Task: estimate the r2SCAN+rVV10 result for a free-standing (001) film of 8 cation layers cut from polar orthorhombic (Pca21) HfO2 (polar axis c, with 2 × (O replaced by 2 F) on each face per 26 Å² cell, faces named by its polarization as cut) (remark: not checked against measurements; the film left that phase as it relaxed, and what it became depends on the search).
Answer: excess stress per face along the cell's 5.01 Å edge (positive if tensile) -10.01 N/m, excess stress per face perpendicular to the cell's 5.01 Å edge (positive if tensile) -7.55 N/m and magnitude of the shear excess stress per face along the cell's 5.01 Å edge 0.02 N/m